{"formula": "rhombohedral O6SiSnZn2", "sg": "R3", "case": "-2.4% (0001) biaxial strain", "xc": "rigid-ion Morse (force field)", "atomic volume [A^3/atom]": 10}
{"formula": "orthorhombic O8Sn3W", "sg": "Pmmm", "case": "-0.5% (100) biaxial strain", "xc": "PBEsol", "elastic strain energy [meV/atom]": 0.579, "average in-plane stress (tensile positive) [GPa]": -1.188}
{"formula": "TiReS2Te2", "sg": "P3m1", "xc": "r²SCAN+D3(BJ)", "DOS near EF (about ±0.2 eV) [states/eV per atom]": 0.644}
{"formula": "monoclinic Ge2MoSi4W2", "sg": "Cm", "xc": "PBEsol", "DOS near EF (about ±0.2 eV) [states/eV per atom]": 0.132}